Calculated properties

* NaMgH3 in Pnma: r2SCAN meta-GGA hydrostatic bulk modulus 40.6 GPa
* Mg2In8Al in P4/mmm: r2SCAN meta-GGA spectral reflectance R(λ) at 450 nm 88 %, spectral reflectance R(λ) at 550 nm 87 %, spectral reflectance R(λ) at 633 nm 87 %, spectral reflectance R(λ) at 650 nm 87 %
* intermetallic GdCuPb in P6$_3$mc: r2SCAN meta-GGA Gd 5d PDOS per atom integrated over occupied states 2.2, centroid of the occupied Gd 5d PDOS (E$_F$ = 0) -2.45 eV, Gd 4f PDOS per atom integrated over occupied states 7.0, centroid of the occupied Gd 4f PDOS (E$_F$ = 0) -5.83 eV, Cu 3d PDOS per atom integrated over occupied states 9.7, centroid of the occupied Cu 3d PDOS (E$_F$ = 0) -3.25 eV
* C$_3$H$_7$CdCl$_2$NO$_2$ in Pna2$_1$: HSE06 hybrid DFT theoretical energy gap 5.80 eV
* V$_2$OF$_5$ in P1: r²SCAN+U absolute difference between majority- and minority-spin VBM energies 2.84 eV, opposite-spin conduction band edge above the CBM 1.06 eV
* thallium neodymium telluride TlNdTe$_2$ in R$\bar{3}$m: r²SCAN+rVV10 second-order elastic constant C$_{11}$ 60.9 GPa, second-order elastic constant C$_{12}$ 16.4 GPa, second-order elastic constant C$_{13}$ 24.7 GPa, second-order elastic constant C$_{33}$ 53.4 GPa, second-order elastic constant C$_{44}$ 29.1 GPa, second-order elastic constant C$_{14}$ 12.9 GPa
* pyrochlore Lu$_2$Ru$_2$O$_7$: r2SCAN meta-GGA mean combined spin moment of each Ru atom and the polarization it induces 1.87 μ_B
* Hf2Pd2Ga3 in C2/m: r2SCAN meta-GGA ρλ figure of merit along the worst transport axis 34.3 ×10⁻¹⁶ Ω m²
* SrLu2O4 in Cmcm: r2SCAN meta-GGA second-order elastic constant C$_{44}$ 88.4 GPa, second-order elastic constant C$_{55}$ 46.0 GPa, second-order elastic constant C$_{66}$ 78.8 GPa
* C$_6$H$_6$N$_4$ in P2$_1$/c: HSE06 hybrid DFT theoretical energy gap 4.61 eV
* lanthanum magnesium telluride La$_2$MgTe$_4$ in I$\bar{4}$2d: r²SCAN+rVV10 absolute value of the nuclear quadrupole coupling constant of lanthanum 40.8 MHz, position of the highest-frequency peak in the lanthanum NQR spectrum 8.43 MHz, zz component of the Te electric-field-gradient tensor in its principal axis system -11.9 ×10²¹ V/m², quadrupole asymmetry parameter for tellurium 0.75
* tantalum nickel boride Ta$_3$NiB$_7$ in Cmcm: r2SCAN meta-GGA E$_f$ -0.56 eV/atom
* EuNa2P4O12 in P4/nbm, tetragonal: r2SCAN meta-GGA average Bader volume of Na 8.5 Å3, average Bader volume of Eu 18.0 Å3, average Bader volume of P 2.9 Å3, average Bader volume of O 16.0 Å3
* barium yttrium manganese phosphide BaYMn$_4$P$_4$ in P4/mmm: HSE06 hybrid DFT theoretical energy gap 0.00 eV
* intermetallic V$_2$CrCo in P4/mmm: r2SCAN meta-GGA ε$_1$ at 633 nm 15, imaginary relative permittivity (2nk) at 633 nm 27
* calcium copper fluoride CaCu$_2$F$_9$ in P321: r2SCAN meta-GGA largest magnetic moment from the spin density integrated over an atomic sphere 0.86 μ_B, energy of the lowest competing magnetic order relative to the lowest altermagnetic order -61 meV per magnetic atom
* scandium chromium hafnium sulfide ScCr$_2$HfS$_6$ in R3: r2SCAN meta-GGA zz component of the Sc electric-field-gradient tensor in its principal axis system -0.05 ×10²¹ V/m², quadrupole asymmetry parameter for scandium 0.00, absolute value of the nuclear quadrupole coupling constant of scandium 0.292 MHz, position of the highest-frequency peak in the scandium NQR spectrum 0.062 MHz, zz component of the Hf electric-field-gradient tensor in its principal axis system -0.51 ×10²¹ V/m², quadrupole asymmetry parameter for hafnium 0.00
* LiNi3Si in Cmcm: r2SCAN meta-GGA volume per atom 10.3 Å^3/atom
* intermetallic MgZn$_6$Ga$_2$ in Immm: r2SCAN meta-GGA zz component of the Mg electric-field-gradient tensor in its principal axis system 0.13 ×10²¹ V/m², quadrupole asymmetry parameter for magnesium 0.14, absolute value of the nuclear quadrupole coupling constant of magnesium 0.609 MHz, position of the highest-frequency peak in the magnesium NQR spectrum 0.182 MHz, zz component of the Ga electric-field-gradient tensor in its principal axis system 3.84 ×10²¹ V/m², quadrupole asymmetry parameter for gallium 0.94
* lead oxide PbO$_2$ in P2$_1$/m: HSE06 hybrid DFT theoretical energy gap 2.30 eV; vs expt.: PbO2 (β, P42/mnm): optical gap = 1.7 eV
* Li$_2$BaGeS$_4$ in I$\bar{4}$2m: r2SCAN meta-GGA distance to the convex hull 0.0 meV atom⁻¹, cohesive energy of the solid 4.07 eV/atom, ρ$_{calc}$ 3.23 g/cm^3; vs expt.: density = 3.303 g/cm³ (tetragonal, calculated from X-ray cell)
* intermetallic LaYCo$_2$ in Amm2: r2SCAN meta-GGA largest magnetic moment from the spin density integrated over an atomic sphere 1.58 μ_B
* C$_{28}$H$_{28}$Cl$_6$Fe$_2$N$_4$O$_2$S$_2$ in P$\bar{1}$: r²SCAN with spin–orbit coupling spin splitting of the valence band 0.00 meV, VB spin-splitting coefficient α 0.00 eV Å, conduction-band spin splitting 0.00 meV, spin-splitting coefficient α$_{CB}$ 0.00 eV Å
* strontium iridium oxide Sr$_2$Ir$_3$O$_9$ in I23: r2SCAN meta-GGA magnetisation μ$_{0M}$ 0.12 T, spin polarization at the Fermi level -23 %